Calculated properties

[SevenNet-l3i5+D3(BJ) (machine-learned potential)] monoclinic AlGaO3: formation enthalpy = -2.48 eV atom⁻¹
[DFT-PBE] HgS in P63mc (remark: doubtful): formation enthalpy = -0.13 eV atom⁻¹; vs experiment: HgS (P3121): formation enthalpy -58.2 kJ/mol (298 K, red form)